DFT results

formula; symmetry; case; method; remark; result
CaIr2RhAl4; R-3m, no. 166; -; PET-OMat-S (machine-learned potential); -; atomic volume 17.1 Å³ per atom
ScTi5N6; C2/m; neutral N vacancy (site 2 of 2), 36-atom cell; r2SCAN; -; "average outward relaxation of the first-neighbor shell around the defect 0.093 angstrom; maximum host-atom displacement 0.122 angstrom"
Ba4Au3Al; Pmm2, no. 25; neutral Al antisite on the Au site (site 2 of 3), 32-atom cell, chemical potentials of the pure elements; MACE-MPA-0 (machine-learned potential); -; E_f 1.23 eV
YTi2Rh3; P4/mmm, no. 123; (101) face, slab thickness = 8.8 Å; HSE06; -; calculated bandgap energy 0.00 eV
BaZn2Al; R-3m; -; r2SCAN+SOC; doubtful: it includes the strain energy of another functional's geometry; E_form -0.23 eV atom⁻¹
Mo3Cu4Al4; Cm, no. 8; Co at the Cu position (site 4 of 4), sublattice concentration 1/12; HSE12s+SOC; -; D(E) averaged from about 0.4 eV below to about 0.4 eV above E_F 0.348 states/eV per atom
HfSSe; C2/c, no. 15; sheet, 2-layer-thick film; HSE06+D3; doubtful; conduction-band effective mass 0.40 mₑ
ScNi2B2C; -; (100) film, roughly 8 angstroms thick, using the ordered phase's crystallographic axes, outermost nickel atoms replaced by palladium; PBEsol; -; "average nearest-neighbour interatomic distance 1.806 angstrom; out-of-plane distance between the outermost atoms 7.228 angstrom; separation between a replacement atom and the closest atom in the rest of the thin film 2.127 angstrom"
RhCo2Ni; P3m1, no. 156; (11-20) face, slab thickness = 5.1 Å; HSE06; -; magnetization M 1.49 μB per atom
ZrCuSi; Pnma, no. 62; (001) face, slab thickness = 3.6 Å; r2SCAN+SOC; doubtful: it includes the strain energy of another functional's geometry; γ_surf 2.09 J/m^2
MnFeSi; P-62m, no. 189; (10-10) face, slab thickness = 5.5 Å; HSE06; -; "D(E) averaged from about 0.2 eV below to about 0.2 eV above E_F 0.235 states/eV per atom; spin polarization near E_F 27.77 %; maximum local spin moment 3.829 Bohr magnetons"
CoPt2Ge4; C2/m, no. 12; (110) face, slab thickness = 9.5 Å; rev-vdW-DF2; -; work function Φ 4.80 eV
Ta2VO6; P42/mnm; Li substituting for V, 1 in 4; HSE06; not the ground state; "total spin moment per cell 8 Bohr magnetons; maximum local spin moment 2.334 Bohr magnetons"
Zr5Si3N; P63/mcm, no. 193; Nb at the Zr position (8-fold site), sublattice concentration 1/20; r2SCAN+D3(BJ); -; energy of substitution -0.05 eV
Co3Cu2Al8; Cmmm; (110) surface, 19.6 Å film; v2-sregTM; -; D(E) averaged from about 0.2 eV below to about 0.2 eV above E_F 0.381 states/eV per atom
BaPd2P4; I4/mmm, no. 139; O at the P position, sublattice concentration 1/16; WC; -; energy of substitution -0.44 eV
SrO2; Immm; (100) surface, 18.9 Å film; HSE06; -; calculated bandgap energy 3.40 eV
Na2ScCrSe4; P2/m; As substituting for Se (next to 1 Cr, 3 Na and 2 Sc), 1 in 16; rMS-RPBEl; -; "total spin moment per cell 11 Bohr magnetons; maximum local spin moment 3.097 Bohr magnetons"
Au4MgIn7; Amm2, no. 38; pair arrangement: intermediate; TM; -; D(E) averaged from about 0.4 eV below to about 0.4 eV above E_F 0.327 states/eV per atom
Mg2MnCl6; -; sheet; HSE06; -; "calculated widest gap in the density of states around E_F 5.020 eV; calculated gap between the highest occupied and lowest unoccupied levels 5.020 eV; maximum local spin moment 4.615 Bohr magnetons"
Hf2WTiO8; Imm2, no. 44; (100) face, slab thickness = 10.0 Å; r2SCAN; -; work function Φ 4.56 eV
Cu3Au-type PtCu3; -; -; LDA; -; ⟨v_F⟩ 5.524 10⁵ m/s
YNiZn3; P21/m, no. 11; -; r2SCAN-L; -; D(E) averaged from about 0.2 eV below to about 0.2 eV above E_F 0.631 states/eV per atom
Nb2VMo; F-43m, no. 216; neutral vanadium antisite on the Nb site (next to 4 Mo and 4 Nb), 32-atom cell, chemical potentials of the pure elements; vdW-DF-C09; doubtful: it includes the strain energy of another functional's geometry; E_f 0.15 eV
CoPt8; I4/mmm, no. 139; (100) face, slab thickness = 4.1 Å; PBEsol; doubtful; spin polarization near E_F -44.82 %
Rb2LiAlF6; P-3m1; -; r2SCAN; -; calculated direct band gap 8.144 eV
GaAl4As5; I-4m2; (100) surface, 4.0 Å film; r2SCAN; -; calculated direct band gap 2.388 eV
TiW7; P-4m2, no. 115; Ag at the Ti position, sublattice concentration 1/4; PET-OMat-S (machine-learned potential); -; energy of substitution 2.81 eV
SrGaN; P4/nmm; (100) surface, 13.2 Å film; HSE06; doubtful: it includes the strain energy of another functional's geometry; γ_surf 0.90 J/m^2
BaSrTe2; R-3m, no. 166; neutral Te vacancy, 28-atom cell, chemical potentials of the pure elements; HSE06; doubtful: it includes the strain energy of another functional's geometry; E_f 4.67 eV
ZrNi2Si; -; (10-10) film, slab thickness of about 10 Å, surface indexed in the ordered cell; PBEsol; -; work function Φ 3.74 eV
MgTe; F-43m; Na substituting for Mg, 1 in 16; mBJ; doubtful; total spin moment per cell 1 Bohr magnetons